DFT results

At the LDA level, Ir1 Ni1 Pt1 Ti1 [Pmmm, #47] shows a mean density of states in a window of roughly ±0.2 eV centred on EF of 0.764 states/eV per atom and an avg. Fermi velocity vF of 2.907 10⁵ m/s.
According to HSE06, Mo4 Ru1 [I4/m, #87] has a mean density of states in a window of roughly ±0.2 eV centred on EF of 0.737 states/eV per atom.
At the OFR2 level, Au2 Cd1 Sn1 Te4 [I-42m, #121] shows a mean density of states in a window of roughly ±0.2 eV centred on EF of 0.094 states/eV per atom.
At the MVS level, Re1 Rh3 [P63/mmc, #194] shows a mean density of states in a window of roughly ±0.2 eV centred on EF of 1.115 states/eV per atom.
At the HSEsol level, B2 Mo1 Re1 [Amm2, #38] (constrained to the ReCrB2 lattice) shows a mean density of states in a window of roughly ±0.2 eV centred on EF of 0.300 states/eV per atom and an avg. Fermi velocity vF of 8.636 10⁵ m/s.
According to r2SCAN, In1 N2 Ti7 [Fm-3m, #225] has a mean density of states in a window of roughly ±0.2 eV centred on EF of 1.039 states/eV per atom.
At the HSE06 level, Pd2 V1 [Immm, #71] (-2.4% [001] uniaxial strain, lateral dimensions fixed) shows a mean density of states in a window of roughly ±0.2 eV centred on EF of 0.623 states/eV per atom, an avg. Fermi velocity vF of 5.385 10⁵ m/s, a total energy per atom referenced to zero strain of 8.343 meV per atom and a σ_uniaxial (tensile > 0) of -8.445 GPa.
At the r²SCAN+rVV10+SOC level, Mg2Ni4AsP3 [Amm2] (+1.8% shear strain between [100] and [001]) shows a mean density of states in a window of roughly ±0.2 eV centred on EF of 0.420 states/eV per atom, a total energy per atom referenced to zero strain of 0.441 meV per atom and a shearing stress of 0.593 GPa.